Computed values

r2SCAN+rVV10 run on amorphous HfO2 with 6.7 OH per nm², reaction O-[C3H9Si]* + ZrCp(NMe2)3 → O-Zr(C5H5)(NMe2)2* + [C3H9Si]NMe2 (ZrCp(NMe2)3 = (cyclopentadienyl)tris(dimethylamido)zirconium) at a full inhibitor layer of (dimethylamino)trimethylsilane (bound by SiMe3(NMe2) + H* → SiC3H9* + C2H7N; 2.5 per nm²), 1.19 nm² cell (remark: not checked against measurements; one patch of a glass that a learned potential made) finished: reaction energy (from the separated reactants to the separated products) = 0.05 eV